Q: What does LAK on r²SCAN geometries give for a Ga atom (bonded to 4 O; 3.50 Å from the defect) at interstitial H (charge +1; as a hydroxyl; nearest metals Zn at 2.5 Å, Zn at 2.6 Å, In at 2.7 Å, Zn at 2.9 Å and Zn at 3.0 Å) in amorphous InGaZnO4 (cooled at 3 K/ps) (remark: such values missed their lab check; a learned potential made the glass)?
A: The ⁷¹Ga quadrupolar coupling constant C_Q is -5.1 MHz.